Calculated properties

Task: estimate the GGA-PBEsol result for Mo4Mn5CrCo2 [C2/m].
Answer: DOS near E$_F$ (about ±0.4 eV) 1.139 states/eV per atom, arithmetic mean of the Voigt and Reuss shear moduli 144.6 GPa, VRH Young's modulus 374.1 GPa, Hill-averaged Poisson ratio 0.293, speed of sound (longitudinal, polycrystalline) 7.179 km s⁻¹ and isotropic aggregate V$_S$ 3.882 km s⁻¹

Q: What does GGA-PBEsol give for Y$_4$BSeS$_2$ [Imma, No. 74] (Imma ordered phase, 46% dissimilar pairs)?
A: The DOS near E$_F$ (about ±0.4 eV) is 0.315 states/eV per atom and the energy difference ΔE with respect to the Cmmm ordered configuration is 42.92 meV/atom.

Task: estimate the r²SCAN result for Sn$_2$InAg$_9$ [P$\bar{6}$m2, No. 187].
Answer: DOS near E$_F$ (about ±0.4 eV) 0.282 states/eV per atom

Q: What does r²SCAN give for Zr$_4$MoHfN$_6$ [Pm, No. 6] (-1.2% axial strain in the [001] direction)?
A: The DOS near E$_F$ (about ±0.4 eV) is 0.318 states/eV per atom, the elastic strain energy is 1.782 meV/atom and the stress along the uniaxial loading direction (positive for tension) is -3.967 GPa.

Task: estimate the r²SCAN result for Cu$_4$MgCaSr$_2$Sb$_4$ [C2/m, No. 12].
Answer: DOS near E$_F$ (about ±0.4 eV) 0.088 states/eV per atom

Task: estimate the GGA-PBEsol result for Ga$_2$ZnBaGe [F222, No. 22] (ordered I$\bar{4}$m2 structure).
Answer: DOS near E$_F$ (about ±0.4 eV) 0.309 states/eV per atom

Task: estimate the HSE result for Mg5ZrTa3 [C2].
Answer: DOS near E$_F$ (about ±0.4 eV) 0.421 states/eV per atom

Q: What does r²SCAN+rVV10 give for Zr$_5$Se$_6$Te$_4$ [P$\bar{3}$m1, No. 164] (biaxially strained by +1% in the (0001) plane)?
A: The DOS near E$_F$ (about ±0.4 eV) is 0.238 states/eV per atom, the elastic strain energy is 1.561 meV/atom and the mean in-plane stress (negative in compression) is 0.975 GPa.

Q: What does r²SCAN give for WV3O8 [Cmmm] (+2% biaxial strain in the (001) plane, other dimensions held)?
A: The DOS near E$_F$ (about ±0.4 eV) is 0.344 states/eV per atom, the spin polarization near the Fermi level is 99.15 %, the maximum spin magnetic moment on a single atom is 1.704 μB, the elastic strain energy is 12.63 meV/atom and the mean in-plane stress (negative in compression) is 9.904 GPa.

Q: What does optB88-vdW give for HgSn$_4$PbSe$_6$ [P2/m, No. 10]?
A: The DOS near E$_F$ (about ±0.4 eV) is 0.149 states/eV per atom.

Q: What does r²SCAN give for BiLa$_2$Te [Cmme, No. 67] (+1.5% equibiaxial strain in (001), other strain components zero)?
A: The DOS near E$_F$ (about ±0.4 eV) is 0.549 states/eV per atom, the elastic strain energy is 6.149 meV/atom and the mean in-plane stress (negative in compression) is 1.763 GPa.

Task: estimate the rVV10 result for Ta$_2$WS$_2$Se$_2$Te$_2$ [P3m1, No. 156].
Answer: DOS near E$_F$ (about ±0.4 eV) 0.616 states/eV per atom

Q: What does N12 give for Co$_7$Mo$_6$ mu phase (at 1.5 GPa)?
A: The DOS near E$_F$ (about ±0.4 eV) is 1.229 states/eV per atom, the spin polarization near the Fermi level is -4.64 % and the maximum spin magnetic moment on a single atom is 0.832 μB.

Task: estimate the r²SCAN result for MoTiGe [Pnma, No. 62] (uniaxially strained by +2% along [010], zero transverse strain).
Answer: DOS near E$_F$ (about ±0.4 eV) 0.501 states/eV per atom, elastic strain energy 4.503 meV/atom and stress along the uniaxial loading direction (positive for tension) 4.660 GPa

Task: estimate the vdW-DF-C09 result for CuAg$_2$BaF$_8$ [I$\bar{4}$, No. 82] (at 5 GPa) (remark: doubtful: the run may have ended in a false, metastable or unconverged electronic or spin state).
Answer: DOS near E$_F$ (about ±0.4 eV) 0.369 states/eV per atom and maximum spin magnetic moment on a single atom 0.000 μB

Task: estimate the r²SCAN result for Al$_4$RuCo$_5$WTi [Pmmm, No. 47].
Answer: DOS near E$_F$ (about ±0.4 eV) 0.324 states/eV per atom, spin polarization near the Fermi level 57.76 % and maximum spin magnetic moment on a single atom 0.961 μB